Calculated properties

Al2Ga2Eu [I4/mmm, tetragonal] | DFT (PBEsol) | currents spin polarisation towards the majority: 8 %